Calculated properties

compound & space group & case & functional & remark & result & lab value \\
\hline
hafnium platinum sulfide (HfPtS$_4$) & P2/m & -0.8% (001) biaxial strain & PBE0+D3(BJ) & - & calculated band gap E$_g$ 1.98 eV & - \\
SiGe$_7$ & Pmm2 & +1.5% [100]/[010] shear strain & Tersoff (force field) & without LO-TO splitting & highest-frequency Γ mode without LO–TO splitting 424 1/cm & - \\
SrLa$_2$P$_2$Cl$_2$ & Cc & +0.5% (001) biaxial strain & HSE06@PBE & - & calculated E$_g$ (direct) 1.918 eV & - \\
strontium silicide (Sr$_2$Si) & Pnma & - & PBE0@PBE & - & calculated band gap E$_g$ 1.40 eV & - \\
δ-GaSe & - & +1% strain along [11$\bar{2}$0], no Poisson relaxation & rev-vdW-DF2 & - & average electron effective mass 0.09 m₀ & unstrained GaSe (hexagonal, P63/mmc): electron mass 1.6 m_e (along c) \\
HfC & P-6m2 & - & PBEsol & - & ΔH$_f$ -0.25 eV per atom & HfC (fcc, Fm-3m): formation enthalpy -209.7 kJ/mol \\
indium aluminum nitride (InAl$_5$N$_6$) & P3m1 & at 10 GPa & PBEsol & - & change in cell volume -4.743 % & - \\
MoSeTe & - & free-standing 2D crystal, +1.2% equibiaxial in-plane strain & MACE-MPA-0 (machine-learned potential) & - & minimum optical phonon frequency ω$_{min}$ at the Γ point (imaginary modes negative) 126.3 1/cm & - \\